DFT results

HSE06-D3(BJ)//r2SCAN+rVV10 gives the reaction O-H* + O-SbCl2* → (O)2SbCl* + HCl (later ligand exchange; following O-H* + SbCl3 → O-SbCl2* + HCl; the grafted Sb is bonded to one O of the surface) on OH-covered a-SiO2 with 4.1 OH nm⁻² (1.45 nm² cell) (remark: r2SCAN+rVV10 missed its lab check on barriers; one patch of a glass that a learned potential made) a highest minimum-to-saddle barrier of 0.93 eV and a reverse activation energy, taken as the largest rise from a minimum to a saddle point of 0.52 eV.
rev-vdW-DF2//r2SCAN+rVV10 predicts that the reaction ZnEt* → Zn* + Et* (further dissociation; following ZnEt2 → ZnEt* + Et*; the grafted Zn is bonded to three Pt of the surface) on pristine Pt(111) surface (1.07 nm² cell) (remark: not checked against measurements; its electronic state is in doubt) has an activation energy barrier (Ea) of 0.71 eV and a reverse barrier of 0.77 eV.
HSE06-D3(BJ)//r2SCAN+rVV10 predicts that the reaction O-H* + WF6 → O-WF5* + HF (first ligand exchange) on OH-covered a-Al2O3 with 7.2 OH nm⁻² (1.11 nm² cell) (remark: r2SCAN+rVV10 missed its lab check on barriers; one patch of a glass that a learned potential made; other bonds change too) has a forward reaction barrier from the adsorbed state of 0.15 eV, a relative energy of the transition state (zero = separated reactants) of -1.19 eV, a ΔE‡_rev (adsorbed products) of 0.47 eV and an overall reaction barrier, maximum energy rise from any state to a subsequent state, including product desorption of 0.56 eV.
ωB97M-V//r2SCAN+rVV10 gives the ligand transfer F* + SiH2Cl2 → Cl* + SiH2FCl, which hands Cl to a top Zn atom (originally bonded to 4 F and 1 O) on fluorinated wurtzite ZnO (10-10) surface with an F coverage of 11.9 nm⁻² (1.34 nm² cell) (remark: r2SCAN+rVV10 missed its lab check on barriers; the surface is metastable, as it has a lower form) an intrinsic barrier from the adsorbed state of 0.48 eV, an apparent activation barrier relative to the separated reactants of -0.06 eV, a barrier for the reverse step, starting from the adsorbed products of 1.52 eV and an overall activation energy with desorption included, taken as the largest climb from any state to a later one of 0.61 eV.
rev-vdW-DF2//r2SCAN+rVV10 predicts that the reaction BCl* → B* + Cl* (decomposition of an adsorbed fragment; the group's Cl moves to a surface Ge atom that is two bonds from its site) bridging the two atoms of one dimer (Ge and Ge) on (001)-(2×1) surface of Ge, clean away from the reaction site (2.56 nm² cell) (remark: r2SCAN+rVV10 missed its lab check on barriers) has an activation energy barrier (Ea) of 1.08 eV and a reverse barrier of 0.99 eV.
rev-vdW-DF2//r2SCAN+rVV10 gives the reaction O-H* + O-Zr(C5H5)(NMe2)2* → (O)2Zr(C5H5)(NMe2)* + HNMe2 (later ligand exchange; following O-H* + ZrCp(NMe2)3 → O-Zr(C5H5)(NMe2)2* + HNMe2; the grafted Zr is bonded to two O of the surface) on monoclinic HfO2(-111) ALD starting surface with 2.3 terminal hydroxyls and 2.3 bridging hydroxyls (OH) per nm² (1.31 nm² cell) (remark: r2SCAN+rVV10 missed its lab check on barriers; a higher saddle may lie on the way) an activation energy barrier (Ea) of 1.11 eV, a ΔE‡_rev (adsorbed products) of 0.41 eV and an overall reaction barrier, maximum energy rise from any state to a subsequent state, including product desorption of 1.20 eV.
ωB97M-V//r2SCAN+rVV10 predicts that the ligand transfer F* + AlCl3 → Cl* + AlFCl2, which hands Cl to a top Ga atom (originally bonded to 5 F) on GaF3(01-12) at its fivefold site (2.01 nm² cell) (remark: r2SCAN+rVV10 missed its lab check on barriers; no saddle was found; the ligand ends on another atom) has an intrinsic barrier from the adsorbed state of 2.01 eV.
rev-vdW-DF2//r2SCAN+rVV10 gives the etch step (*Si)(*SiH)2Si• + NF3(g) → (*Si)(*SiH)2SiF + NF2(g) (the dangling bond taking F from NF3) on Si(110) surface with each topmost Si atom bonded to one H atom (1.25 nm² cell) (remark: r2SCAN+rVV10 missed its lab check on barriers; semilocal DFT tends to lower or remove radicals' barriers) a ΔE‡ relative to the adsorbed reactants of 0.01 eV, a transition state energy ETS referenced to the free reactants of -0.11 eV, a ΔE‡_rev (adsorbed products → TS) of 3.03 eV and an effective barrier (largest energy rise from an earlier to a later state along the pathway, including desorption) of 0.12 eV.
RPBE//r2SCAN+rVV10 predicts that the reaction AsH3(g) + Cl* → AsH2* + HCl(g) (exchange with a surface group; the molecule's H atom bonds to the surface group's Cl atom, and the rest of the molecule stays on the surface) at a surface Ga atom on otherwise clean GaP(110) (a neighbouring P bears H, 1.25 nm² cell) (remark: not checked against measurements; the barrier may be largely the molecule's release from another site) has a barrier height ΔE‡ referenced to the adsorbed reactant state of 1.12 eV, a transition state energy ETS referenced to the non-interacting reactants of 0.87 eV, a ΔE‡_rev (adsorbed products → TS) of -0.01 eV and an effective barrier with desorption included (largest climb from any state to a later one along the reaction path) of 1.13 eV.
HSE06-D3(BJ)//r2SCAN+rVV10 gives the etch step (*N)(*O)2Si(NH2) + HCl(g) → (*N)(*O)SiCl(NH2) + *OH (HCl breaking the Si-O back bond) on amorphous Si2N2O surface bearing 1.7 NH2 groups, 3.4 OH groups and 3.4 NH groups per square nanometer (at the Si that starts bonded to O at 1.63, O at 1.64, N at 1.71 and N at 1.72 Å, whose 1.63 Å bond breaks, 1.18 nm² cell) (remark: r2SCAN+rVV10 missed its lab check on barriers; a higher saddle may lie on the way; a proton is already shared or passed in the adsorbed state; its edge-sharing tetrahedra may be unusually reactive; one patch of a glass that a learned potential made; one site of one small amorphous model; the saddle covers only a later part of the step; the surface is metastable, as it has a lower form) a ΔE‡ relative to the adsorbed reactants of 1.27 eV.
rev-vdW-DF2//r2SCAN+rVV10 gives the reaction N-H* + TiF4 → N-TiF3* + HF (first ligand exchange) on β-Si3N4(0001) with 6.0 NH2 and 6.0 NH per nm² (1.50 nm² cell) (remark: r2SCAN+rVV10 missed its lab check on barriers) a barrier height ΔE‡ referenced to the adsorbed reactant state of 1.30 eV, a transition state energy ETS referenced to the non-interacting reactants of 0.28 eV, a ΔE‡_rev (adsorbed products → TS) of 0.01 eV and an effective barrier with desorption included (largest climb from any state to a later one along the reaction path) of 1.47 eV.
r2SCAN+rVV10 predicts that the reaction Pt(MeCp)Me3 → Pt(MeCp)Me2* + Me* (dissociative adsorption) on pristine Co(0001) surface (0.84 nm² cell) (remark: this method missed its lab check on barriers) has a forward reaction barrier from the adsorbed state of 0.44 eV, a relative energy of the transition state (zero = separated reactants) of -0.49 eV, a reverse barrier of 1.56 eV and an overall energy barrier (largest rise from any state to a later one) of 0.44 eV.
rev-vdW-DF2//r2SCAN+rVV10 predicts that the ligand transfer F* + B(NMe2)3 → NMe2* + BF(NMe2)2, which hands NMe2 to a top La atom (originally bonded to 9 F) on (0001) LaF3 surface (1.33 nm² cell) (remark: r2SCAN+rVV10 missed its lab check on barriers; a higher saddle may lie on the way; a lower path may exist; other bonds change too) has an intrinsic barrier from the adsorbed state of 1.72 eV, an apparent activation barrier relative to the separated reactants of 1.08 eV, a barrier for the reverse step, starting from the adsorbed products of 0.21 eV and an overall activation energy with desorption included, taken as the largest climb from any state to a later one of 1.86 eV.
PBE0-D3(BJ) on r2SCAN+rVV10 geometries predicts that the reaction S-S + NH3 → S-NH2 + H-S of one molecule with one S-S bond in amorphous GeS2 (at one 2.06 Å bond picked as typical, with the attacked S bonded to 1 S and 1 Ge, and the leaving S to 1 S and 1 Ge at an angle of 94° to the bond) (remark: barely checked against measurements; a learned potential made the glass; other bonds change too; probably about 0.2 eV too low, to judge by coupled cluster on molecules; the highest of 2 saddles; includes the molecule's move from another atom, where it may react more easily) has an activation energy Ea from the lowest-energy pre-reaction state at the bond of 2.06 eV.
rev-vdW-DF2//r2SCAN+rVV10 gives the etch step *InF + *O + HF(g) + HF(g) → *InF-F + *O-H + HF(g) (HF splitting its H-F bond over InF and O, with a second HF as the proton's relay) on fluorinated (111)-oriented bixbyite In2O3 surface with 3.4 × 10¹⁴ bridging F atoms/cm² (at a site with one In that starts bonded to O at 2.15, O at 2.16, O at 2.20, O at 2.25, O at 2.27 and F at 2.28 Å, 1.78 nm² cell) (remark: not checked against measurements; a barrierless path may exist; a higher saddle may lie on the way; a lower path may exist; no saddle was found) a barrier height above the first point on the reaction path of 0.80 eV.
r2SCAN+rVV10 predicts that the reaction H* + H* → H2(g) (recombinative desorption) at an adatom and the nearest rest atom (Ge-H and Sn-H) on otherwise clean Ge(111)-2×2 with adatoms (1.66 nm² cell) (remark: this method missed its lab check on barriers) has an activation energy barrier (Ea) of 1.15 eV and a ΔE‡_rev (adsorbed products) of 1.04 eV.